Task: estimate the DFT (PBEsol) result for Ge3 O18 Pb2 Si5 in Pm, No. 6 (remark: doubtful: the cell and its end members may not have kept one structure).
Answer: energy of mixing from PbSi4O9 and PbGe4O9 in the P-6c2 structure 14.63 meV/atom